Calculated properties

Q: What does PBEsol ΔSCF on r2SCAN+rVV10 geometries give for a surface Ni atom (bonded to 6 Al and 4 Ni, and to Si of the adsorbate; 0.1 Å below the adsorbate-free surface's top heavy atom) beside intact adsorbed SiH3 on bare NiAl(110) (coverage 1.08 per nm²) (remark: its lab check passed, but had no case like this)?
A: The core-level Ni 2p3/2 binding energy (from the Fermi level, calibrated to one measured line) is 853.08 eV and the core-level Ni 2p3/2 binding-energy shift (relative to the substrate's own line) is 0.21 eV.

Q: What does PBEsol ΔSCF on r2SCAN+rVV10 geometries give for a surface Ni atom (bonded to 5 Si, and to Cl of the adsorbate; level with the adsorbate-free surface's top heavy atom) beside reacted MoCl5 (split into Cl4Mo (on Ni and Si) and Cl (on Si)) on bare (010) surface of NiSi (space group Pnma, b < a and b < c) (coverage 0.89 per nm²) (remark: its lab check passed, but had no case like this; the thin slab distorts; the surface is metastable, as it has a lower form; its calibration, in a metal, may not carry over; other products may be lower)?
A: The core-level Ni 2p3/2 binding energy (from the Fermi level, calibrated to one measured line) is 852.53 eV.